{"formula": "(110)-oriented Ta2NbRu3 surface", "sg": "P4/mmm, #123", "case": "8.6 Å thin film", "xc": "GGA-PBE", "remark": "doubtful: it includes the strain energy of another functional's geometry", "E_surf [J m⁻²]": 2.35}
{"formula": "AgRh", "sg": "P4/mmm, #123", "xc": "GGA-PBEsol", "direction-averaged resistivity scaling figure of merit (ρ_0λ) [10⁻¹⁶ Ω m²]": 5.986, "basal-plane ρλ [10⁻¹⁶ Ω m²]": 5.332, "out-of-plane (c-axis) ρλ product [10⁻¹⁶ Ω m²]": 7.931}
{"formula": "Mg2Zn3S5", "sg": "Cm", "xc": "HSE06@PBE", "computed largest E_g near the Fermi energy [eV]": 3.510, "computed electronic gap between occupied and empty levels [eV]": 3.510}
{"formula": "SiGe", "sg": "P3m1", "case": "neutral Ge vacancy (next to 4 Ge), 24-atom cell", "xc": "DFT-LDA", "remark": "doubtful", "net spin magnetic moment per cell [μB]": 0.205, "maximum site-projected spin moment [μB]": 0.034}
{"formula": "Bi4PO4Cl", "sg": "C2/m, #12", "xc": "GGA-PBE", "E_f [eV per atom]": -0.90}
{"formula": "(110)-oriented chalcopyrite copper aluminum disulfide surface", "case": "9.4 Å thin film", "xc": "SCAN", "remark": "doubtful: it includes the strain energy of another functional's geometry", "E_surf [J m⁻²]": 0.65}
{"formula": "(110)-oriented LiAsSe2 surface", "sg": "C2/m, #12", "case": "10.8 Å thin film", "xc": "r²SCAN", "remark": "doubtful: it includes the strain energy of another functional's geometry", "E_surf [J m⁻²]": 0.09}
{"formula": "Fe (iron)", "case": "slab cut parallel to the (111) plane, approx. thickness 7 Å, Co instead of the outermost Fe", "xc": "GGA-PBEsol", "magnetic moment per atom [μ_B/atom]": 2.35}